When Sr<sub>6</sub>PdAu<sub>2</sub> [Pnnm, no. 58] is calculated with r2SCAN meta-GGA, the volume is 41.0 Å³ per atom.
When Sc<sub>5</sub>NiRu<sub>4</sub> [P4/mmm, no. 123] is calculated with r2SCAN meta-GGA, the volume is 16.1 Å³ per atom.
When Mn2Pd8As [Immm] is calculated with r2SCAN meta-GGA, the volume is 15.4 Å³ per atom.
We ran r2SCAN meta-GGA on Zr<sub>3</sub>Ta<sub>3</sub>N [Fd-3m, no. 227] and found that its volume is 18.0 Å³ per atom.
We ran r2SCAN+rVV10 on Cs2TiI4Cl2 [C2/m, No. 12] and found that its volume is 37.4 Å³ per atom.
We ran r2SCAN meta-GGA on Nb2Fe3Co [P63/mmc] and found that its volume is 13.6 Å³ per atom.
We ran r2SCAN meta-GGA on CsBH<sub>4</sub> [P4<sub>2</sub>/nmc, no. 137] and found that its volume is 16.4 Å³ per atom.
When CoSnO3 [R-3] is calculated with r2SCAN+U, the volume is 11.4 Å³ per atom.
When WMoCo<sub>6</sub> [P-6m2, no. 187] is calculated with r2SCAN meta-GGA, the volume is 11.5 Å³ per atom.
We ran r2SCAN meta-GGA on Ag<sub>2</sub>TeO<sub>4</sub> [C2/m, no. 12] and found that its volume is 13.5 Å³ per atom.
When KNpSnCl<sub>6</sub> [P-31c, no. 163] is calculated with r2SCAN+U, the volume is 33.8 Å³ per atom.
When Ca<sub>3</sub>SeF<sub>3</sub> [R-3, no. 148] is calculated with r2SCAN meta-GGA, the volume is 19.1 Å³ per atom.
We ran r2SCAN meta-GGA on Na2MnInSe4 [P2/m, No. 10] and found that its volume is 22.8 Å³ per atom.
When Ir<sub>2</sub>AgGa<sub>2</sub> [P4/mbm, no. 127] is calculated with r2SCAN meta-GGA, the volume is 15.2 Å³ per atom.
When Zr4Mn4Si7 [I4/mmm] is calculated with r2SCAN meta-GGA, the volume is 14.8 Å³ per atom.
When CuH10As4O16 [P-1] is calculated with r2SCAN+U+rVV10, the volume is 9.9 Å³ per atom.